monoclinic HfGeSi2O8 in No. 5 was studied in SevenNet-l3i5+D3(BJ) (machine-learned potential), where its lowest optical-branch frequency at the BZ center (negative for an imaginary mode) equals 58.91 1/cm.

Within GGA-PBEsol, a two-dimensional structure of As4Se3S3 (remark: doubtful) is found to have an E_vac − E_VBM of 5.4 eV.

fluorite magnesium fluoride was studied in PBE+D3, where its static dielectric constant equals 10. When MgF2 (P42/mnm) is measured, the static permittivity is 5.1 (ceramic, hot-pressed).

ScBiRu2O6 in R3 was studied in MACE-MPA-0 (machine-learned potential), where its G_VRH equals 37.35 GPa, its aggregate Young's modulus Y (VRH) equals 104.5 GPa, its elastic stiffness coefficient c11 equals 221.7 GPa, its elastic stiffness coefficient c12 equals 154.7 GPa, its elastic stiffness coefficient c13 equals 150.6 GPa and its elastic stiffness coefficient c33 equals 194.4 GPa.

A two-dimensional structure of diphosphorus triselenide (P2Se3) was studied in GGA-PBE, where its calculated direct gap E_g,dir equals 1.981 eV.

HfVTi2O8 in Cmm2 was studied in GGA-PBEsol, where its volume per atom equals 11 Å³/atom.

Within HSE06@PBE, monoclinic zinc pyroarsenate (Zn2As2O7) in No. 12 is found to have a calculated direct gap E_g,dir of 3.869 eV.

Within rev-vdW-DF2, Si7C4Ge3 in R3m (at 3 GPa) is found to have a calculated band gap E_g of 0.0 eV.

hexagonal Cs3Ni2ZnF9 in No. 194 was studied in PBE+U, where its volume per atom equals 16 Å³/atom.

Within rVV10, monoclinic CeYCo4Si4 in No. 12 (-1% biaxial strain in the (001) plane) is found to have a calculated band gap E_g of 0.0 eV.

tetragonal Mg2GaVP4 in No. 82 (+2% biaxial strain in the (100) plane) was studied in r²SCAN+D3(BJ)-ATM, where its E_strain equals 3.968 meV per atom and its mean in-plane normal stress in the tension-positive convention equals 1.462 GPa.

trigonal CuTlAsCl in No. 156 (at 2 GPa) was studied in rev-vdW-DF2, where its volume per atom equals 25 Å³/atom.

tetragonal Ir2Pd in No. 139 (-2% uniaxial strain along [001]) was studied in SCAN, where its calculated band gap E_g equals 0.0 eV.

Within AM05, RuMoWTiO8 in Pm (remark: doubtful) is found to have a highest spin moment of any atom of 0.000 Bohr magnetons.

rhombohedral NaAsF4 in No. 166 was studied in PET-MAD-S 1.6+D3(BJ) (machine-learned potential) (remark: without LO-TO splitting), where its highest phonon wavenumber at q = 0 (without LO–TO splitting) equals 440 1/cm.

Within SevenNet-0 (machine-learned potential), cubic Li6CaCl8 in No. 225 is found to have a compression modulus of 30 GPa.

Within GGA-PBEsol, hexagonal titanium monosulfide (TiS) in No. 187 (-2% uniaxial strain along [0001]) is found to have an average band velocity magnitude at E_F of 2.287 10⁵ m/s, an E_strain of 5.655 meV per atom and a tension-positive uniaxial stress of -6.179 GPa.

Within GGA-PBE, trigonal TaNb2P3 in No. 156 (remark: doubtful: it includes the strain energy of another functional's geometry) is found to have a heat of formation of -0.2 eV/atom.

Within SevenNet-0 (machine-learned potential), cubic tin selenide (SnSe) in No. 216 (remark: doubtful: it includes the strain energy of another functional's geometry) is found to have an energy difference ΔE with respect to the Pnma phase of 191.5 meV per atom.

Within MACE-MPA-0 (machine-learned potential), rhombohedral Sc2Y2AlN5 in No. 160 (remark: without LO-TO splitting) is found to have a highest phonon wavenumber at q = 0 (without LO–TO splitting) of 632 1/cm.

Within r²SCAN, FePd2Pt in Fmmm (spins alternating (001) planes) (remark: doubtful: it includes the strain energy of another functional's geometry) is found to have an E − E_FM (reference started ferromagnetic) of 43.77 meV per Fe atom.

hexagonal gallium phosphide (GaP) in No. 194 was studied in PET-MAD-S 1.6 (machine-learned potential), where its energy difference ΔE with respect to the R-3m phase equals 404.6 meV per atom.

Within PBE+D3, hexagonal In2SeS in No. 187 (-1.6% biaxial strain in the (0001) plane) is found to have a volume per atom of 28 Å³/atom.

Within EAM (force field), MoCo2 in P63/mmc is found to have an elastic stiffness coefficient c44 of 44.58 GPa, an isotropic Poisson ratio (VRH) of 0.347, a longitudinal sound speed in the polycrystalline material of 5.281 km s⁻¹, a polycrystalline transverse sound velocity of 2.558 km s⁻¹ and a Debye temperature Θ_D from the average sound velocity of 363.8 K.

Within RPBE, a sheet of SnPtS2Se2 (+1.2% biaxial strain in its plane) is found to have a CBM effective mass of 0.55 m_0.

Within rev-vdW-DF2, 1T-hafnium disulfide is found to have a volume per atom of 22 Å³/atom.

Within r²SCAN, a sheet of BiSbSe3 is found to have a conduction band minimum below the vacuum level of 4.9 eV.

Within GGA-PBE, YAlO3 in Imma (remark: without LO-TO splitting) is found to have a highest phonon wavenumber at q = 0 (without LO–TO splitting) of 734 1/cm.

Within PBE+D3+SOC, CdS in P-6m2 is found to have a mean density of states in a window of roughly ±0.4 eV centred on E_F of 0.179 states/eV per atom.

Within MACE-MPA-0 (machine-learned potential), Ti3Co2Al2 in C2/m (remark: without LO-TO splitting) is found to have a highest phonon wavenumber at q = 0 (without LO–TO splitting) of 326 1/cm.

open-framework silicon (Si24) in No. 63 was studied in PET-OMAD-S (machine-learned potential), where its G_VRH equals 43.35 GPa, its aggregate Young's modulus Y (VRH) equals 109.7 GPa, its isotropic Poisson ratio (VRH) equals 0.265, its Vickers hardness (empirical model) equals 6.546 GPa, its longitudinal sound speed in the polycrystalline material equals 7.921 km s⁻¹ and its polycrystalline transverse sound velocity equals 4.476 km s⁻¹. Measurements on Si (Fd-3m) find a shear modulus of 65.97 GPa (298 K, quasi-isotropic) and a Young's modulus of 162 GPa. Measurements on Si (cubic, Fd-3m) find a Knoop hardness of 1150 kgf/mm² (298 K). Measurements on Si (diamond structure, Fd-3m) find a longitudinal speed of sound of 8433 m/s. Measurements on Si (diamond, Fd-3m) find a transverse speed of sound of 5845 m/s (298 K). Measurements on Si (phase not stated) find a Poisson's ratio of 0.22 (single crystal, listed for {111} silicon).

Within GGA-PBEsol, tetragonal Li6O2ClBr in No. 123 (+2% biaxial strain in the (001) plane, other dimensions held) (remark: without LO-TO splitting) is found to have a highest phonon wavenumber at q = 0 (without LO–TO splitting) of 561 1/cm.